Simulation summary

TASK predicts that an O vacancy with added 2 F near the interface of SiO2 on the polar faces of 4H-SiC (a-SiO₂, 0.7 Å from interface 2 with the C-terminated (0001̄) face of 4H-SiC) (remark: one site in one model; its depth differs with its charge; the same calculation in HSE06 missed its lab check) has a defect level (0/-2) above EV of 4H-SiC of 2.14 eV.